DFT results

Task: estimate the B2GP-PLYP-D3(BJ)//ωB97X-D3(BJ) result for gaseous CoS2 (name: cobalt disulfide) (remark: not checked against measurements; a ground state's spin is unsure).
Answer: vertical ionization potential 8.53 eV, adiabatic ionisation energy to the rearranged cation 6.97 eV, vertical electron affinity 3.80 eV, AEA 3.83 eV and vertical detachment energy of the anion 3.93 eV

Q: What does B2GP-PLYP-D3(BJ)//ωB97X-D3(BJ) give for gaseous SnO2 (name: tin dioxide) (remark: not checked against measurements)?
A: The vertical ionization potential is 11.25 eV, the adiabatic ionization potential is 11.07 eV, the vertical electron affinity is 1.29 eV, the AEA is 2.24 eV and the vertical detachment energy of the anion is 3.69 eV.

Task: estimate the PBE0-D3(BJ)//ωB97X-D3(BJ) result for gaseous GeMe3(dmae) (name: (2-dimethylaminoethoxy)trimethylgermane) (remark: not checked against measurements).
Answer: vertical ionization potential 7.99 eV and adiabatic ionization potential 7.00 eV

Q: What does r2SCAN-D4//ωB97X-D3(BJ) give for gaseous MoCl5 (name: molybdenum pentachloride) (remark: not checked against measurements)?
A: The vertical ionization potential is 8.87 eV, the adiabatic ionization potential is 8.88 eV, the vertical electron affinity is 3.47 eV, the AEA is 3.89 eV and the vertical detachment energy of the anion is 3.92 eV.

Task: estimate the r2SCAN-D4//ωB97X-D3(BJ) result for gaseous As(OEt)2 (name: diethoxoarsenic) (remark: not checked against measurements).
Answer: vertical ionization potential 7.62 eV, adiabatic ionization potential 6.72 eV, vertical electron affinity 0.56 eV, AEA 0.90 eV and vertical detachment energy of the anion 1.13 eV

Task: estimate the PBE0-D3(BJ)//ωB97X-D3(BJ) result for gaseous SiMe2(NCO) (name: (isocyanato)dimethylsilicon) (remark: not checked against measurements).
Answer: vertical ionization potential 7.72 eV, adiabatic ionization potential 6.57 eV, vertical electron affinity 0.71 eV, AEA 1.37 eV and vertical detachment energy of the anion 2.05 eV

Task: estimate the r2SCAN-D4//ωB97X-D3(BJ) result for gaseous GeF2(OH) (name: difluoro(hydroxo)germanium) (remark: not checked against measurements).
Answer: vertical ionization potential 10.48 eV, adiabatic ionization potential 9.32 eV, vertical electron affinity 2.27 eV, AEA 3.17 eV and vertical detachment energy of the anion 3.88 eV

Task: estimate the r2SCAN-D4//ωB97X-D3(BJ) result for gaseous Si(OH)3(OMe) (name: trihydroxy(methoxy)silane) (remark: not checked against measurements).
Answer: vertical ionization potential 10.27 eV and adiabatic ionization potential 9.58 eV

Q: What does r2SCAN-D4//ωB97X-D3(BJ) give for gaseous TiI2 (name: titanium diiodide)?
A: The vertical ionization potential is 7.89 eV.

Q: What does PBE0-D3(BJ)//ωB97X-D3(BJ) give for gaseous BeMe2 (name: dimethylberyllium) (remark: not checked against measurements)?
A: The vertical ionization potential is 10.29 eV and the adiabatic ionization potential is 9.80 eV.

Q: What does B2GP-PLYP-D3(BJ)//ωB97X-D3(BJ) give for gaseous MgEt(OH) (name: ethyl(hydroxo)magnesium) (remark: not checked against measurements)?
A: The vertical ionization potential is 8.96 eV, the adiabatic ionization potential is 8.22 eV, the AEA is 0.16 eV and the vertical detachment energy of the anion is 0.62 eV.

Task: estimate the r2SCAN-D4//ωB97X-D3(BJ) result for gaseous Mg(OH) (name: hydroxomagnesium) (remark: not checked against measurements).
Answer: vertical ionization potential 7.55 eV, adiabatic ionization potential 7.48 eV, vertical electron affinity 0.93 eV, AEA 1.00 eV and vertical detachment energy of the anion 1.05 eV

Q: What does r2SCAN-D4//ωB97X-D3(BJ) give for gaseous CF3Br (name: bromotrifluoromethane) (remark: this method's mean absolute error is over its lab check's limit)?
A: The vertical ionization potential is 11.64 eV.

Q: What does CCSD(T)//ωB97X-D3(BJ) give for gaseous SnH2I2 (name: dihydridodiiodotin) (remark: not checked against measurements)?
A: The vertical ionization potential is 9.45 eV, the adiabatic ionization potential is 9.14 eV and the AEA is 1.72 eV.

Task: estimate the B2GP-PLYP-D3(BJ)//ωB97X-D3(BJ) result for gaseous AlBr3(C2H4) (name: tribromo(ethylene)aluminium) (remark: not checked against measurements).
Answer: vertical ionization potential 10.15 eV, adiabatic ionization potential 9.62 eV, vertical electron affinity 0.13 eV, AEA 1.96 eV and vertical detachment energy of the anion 3.18 eV

Q: What does ωB97M-V//ωB97X-D3(BJ) give for gaseous Se(NH2) (name: amidoselenium) (remark: not checked against measurements; spin-contaminated)?
A: The vertical ionization potential is 8.64 eV and the adiabatic ionization potential is 8.53 eV.

Task: estimate the CCSD(T)//ωB97X-D3(BJ) result for gaseous SbI (name: antimony monoiodide) (remark: not checked against measurements).
Answer: vertical ionization potential 7.93 eV, adiabatic ionization potential 7.97 eV and AEA 1.66 eV

Task: estimate the CCSD(T)//ωB97X-D3(BJ) result for gaseous RhOI (name: iodooxorhodium) (remark: not checked against measurements).
Answer: vertical ionization potential 9.18 eV and AEA 2.93 eV

Task: estimate the r2SCAN-D4//ωB97X-D3(BJ) result for gaseous ZrCl3(NH2) (name: amidotrichlorozirconium) (remark: not checked against measurements).
Answer: vertical ionization potential 10.02 eV, adiabatic ionization potential 9.55 eV, vertical electron affinity 0.46 eV, AEA 0.97 eV and vertical detachment energy of the anion 1.50 eV

Q: What does CCSD(T)//ωB97X-D3(BJ) give for gaseous Al(O)Me (name: methyloxoaluminium) (remark: not checked against measurements)?
A: The vertical ionization potential is 9.64 eV, the adiabatic ionization potential is 9.36 eV, the vertical electron affinity is 0.34 eV, the AEA is 0.85 eV and the vertical detachment energy of the anion is 1.41 eV.

Task: estimate the ωB97M-V//ωB97X-D3(BJ) result for gaseous As(NCO)3 (name: tris(isocyanato)arsine) (remark: not checked against measurements).
Answer: vertical ionization potential 10.59 eV, adiabatic ionization potential 9.94 eV, AEA 1.65 eV and vertical detachment energy of the anion 3.93 eV

Task: estimate the PBE0-D3(BJ)//ωB97X-D3(BJ) result for gaseous ZrCl3(NEt2) (name: trichloro(diethylamido)zirconium) (remark: not checked against measurements).
Answer: vertical ionization potential 8.86 eV, adiabatic ionization potential 8.20 eV, vertical electron affinity 0.40 eV, AEA 1.04 eV and vertical detachment energy of the anion 1.58 eV

Task: estimate the r2SCAN-D4//ωB97X-D3(BJ) result for gaseous AlI2 (name: aluminium diiodide) (remark: not checked against measurements).
Answer: vertical ionization potential 8.04 eV, vertical electron affinity 1.75 eV, AEA 2.41 eV and vertical detachment energy of the anion 2.77 eV

Q: What does PBE0-D3(BJ)//ωB97X-D3(BJ) give for gaseous CBr3I (name: tribromoiodomethane)?
A: The vertical ionization potential is 9.35 eV.